harmonic transition-state theory on optB88-vdW//rev-vdW-DF2 predicts that the surface step CH3CH* + O* → CH3C* + OH* on the (10-15) face of ruthenium (remark: the same calculation in rev-vdW-DF2 missed its lab check on barriers) has a log10 of the forward rate constant in s⁻¹ (200 °C, per site at unit coverages) of -2.0, a log10 of the forward rate constant in s⁻¹ (300 °C, per site at unit coverages) of 0.6, a log10 of the forward rate constant in s⁻¹ (400 °C, per site at unit coverages) of 2.4 and a log10 of the backward rate constant in s⁻¹ (300 °C, per site at unit coverages) of -0.4.
scalar-relativistic r²SCAN predicts that an isolated system of one neutral boron atom and one neutral zinc atom (lowest state identified, spin-unrestricted SCF) has a net number of unpaired spins (0.35 Å apart) of 1, a net number of unpaired spins (0.4 Å apart) of 1, a net number of unpaired spins (0.45 Å apart) of 1, a net number of unpaired spins (0.5 Å apart) of 1, a net number of unpaired spins (0.6 Å apart) of 3 and a net number of unpaired spins (0.7 Å apart) of 3.